First-principles data

Within r²SCAN, a substitutional Pt impurity at the Ti site in karrooite (Ti<sub>2</sub>MgO<sub>5</sub>) (space group No. 63) (1 of 12 replaced) is found to have a calculated largest gap near E<sub>F</sub> of 2.371 eV and a calculated gap between the highest occupied and lowest unoccupied levels of 2.371 eV. Experiment gives undoped Ti2MgO5 (pseudobrookite, Cmcm) a band gap of 3.4 eV.
A substitutional In impurity at the Zn site in monoclinic Nb<sub>2</sub>TiZnO<sub>8</sub> (space group No. 3) (1 of 4 replaced) was studied in r2SCAN+D3(BJ)-ATM, where its calculated largest gap near E<sub>F</sub> equals 2.973 eV and its calculated gap between the highest occupied and lowest unoccupied levels equals 0.000 eV.
Within HSE06, Si substituting for N (site 3 of 3) in Ca2LaTaN4 (space group Pmn21) (1 in 16) is found to have a calculated largest gap near E<sub>F</sub> of 1.280 eV, a calculated gap between the highest occupied and lowest unoccupied levels of 0.902 eV, a net μ<sub>spin</sub> per cell of 1 μ_B and a maximum site-projected spin moment of 0.299 μ_B.
monoclinic AlGa<sub>4</sub>AsSb<sub>4</sub> (space group No. 8) was studied in r²SCAN, where its calculated largest gap near E<sub>F</sub> equals 0.546 eV and its calculated gap between the highest occupied and lowest unoccupied levels equals 0.546 eV.